First-principles data

r2SCAN+rVV10 predicts that the (010) surface of ScAlTa2O8 (Cmmm) (10.1 Å film) has a conduction band minimum below the vacuum level of 4.7 eV.
SCAN+rVV10 gives a (100)-oriented surface of Al1 B1 P2 (No. 31) (5.2 Å slab) a conduction band minimum below the vacuum level of 4.9 eV.
TASK predicts that a (11-20)-oriented surface of Ba1 Li2 Sb2 Sr1 (No. 164) (12.1 Å slab) has a conduction band minimum below the vacuum level of 1.4 eV.
WC gives the (10-10) surface of SrSn2Se3 (P-3m1) (3.7 Å film) a conduction band minimum below the vacuum level of 4.1 eV.
HSE06+D3 gives a two-dimensional (2D) nanosheet of F2 O6 P2 Te1 (No. 147) (1-layer slab) a conduction band minimum below the vacuum level of 2.9 eV.
LDA gives a (11-20)-oriented surface of Cs1 H1 Se1 (No. 160) (11.2 Å slab) a conduction band minimum below the vacuum level of 1.5 eV.
LDA gives a (100)-oriented surface of Cd1 Ge1 S4 Tl2 (No. 121) (11.5 Å slab) a conduction band minimum below the vacuum level of 5.1 eV.
r2SCAN gives the (110) surface of Li2SiO3 (Cmc21) (4.7 Å film) a conduction band minimum below the vacuum level of 1.4 eV.
r2SCAN gives a (100)-oriented surface of Cl5 Cs2 Nb1 Se1 (No. 107) (14.6 Å slab) a conduction band minimum below the vacuum level of 4.6 eV.
LDA gives a (100)-oriented surface of Bi1 Ca4 I1 Te2 (No. 139) (12.7 Å slab) a conduction band minimum below the vacuum level of 3.3 eV.
PBEsol+D3 gives a (100)-oriented surface of Bi1 Li1 Sr1 (No. 129) (4.8 Å slab) a conduction band minimum below the vacuum level of 2.6 eV.
r2SCAN gives the (11-20) surface of CaAg2S2 (P-3m1) (4.1 Å film) a conduction band minimum below the vacuum level of 3.3 eV.
LDA predicts that a (001)-oriented surface of Ge1 Mg1 N2 (No. 14) (8.3 Å slab) has a conduction band minimum below the vacuum level of 3.9 eV.
LDA predicts that a sheet of PbCdBr2I2 (C2/m) (2 layers) has a conduction band minimum below the vacuum level of 4.2 eV.
r2SCAN predicts that S_{Cl} in a sheet of Cl6 Hf1 Li2 (1 out of 24) has a conduction band minimum below the vacuum level of 6.4 eV.
PBEsol gives a (010)-oriented surface of O4 Pd1 Sr2 (No. 55) (9.8 Å slab) a conduction band minimum below the vacuum level of 3.1 eV.
r2SCAN gives the (010) surface of Ba2GeO2Te2 (P21/m) (12.8 Å film) a conduction band minimum below the vacuum level of 3.3 eV.
optB88-vdW predicts that a two-dimensional (2D) nanosheet of Re1 S6 Ta1 W1 (No. 8) (1-layer slab) has a conduction band minimum below the vacuum level of 4.6 eV.
r2SCAN predicts that a (110)-oriented surface of As4 Bi1 La5 (No. 139) (6.2 Å slab) has a conduction band minimum below the vacuum level of 3.5 eV.
HSE12s predicts that the (001) surface of BaIrO5 (P-1) (13.2 Å film) (remark: doubtful) has a conduction band minimum below the vacuum level of 5.2 eV.
rev-vdW-DF2 gives the (001) surface of LiTlHgTe2 (C2/m) (9.1 Å film) a conduction band minimum below the vacuum level of 3.6 eV.
HSE06 predicts that a (010)-oriented slab of Be1 Se2 Zn1 (roughly 8 Å in thickness, a {110} face of the cubic parent, outermost selenium substituted with tellurium) has a conduction band minimum below the vacuum level of 3.0 eV.
r2SCAN+D3(BJ) gives the (100) surface of K2PdS2 (Immm) (10.8 Å film) a conduction band minimum below the vacuum level of 2.5 eV.
WC predicts that a (001)-oriented surface of Cl2 Hf1 Te2 (No. 12) (12.9 Å slab) has a conduction band minimum below the vacuum level of 4.7 eV.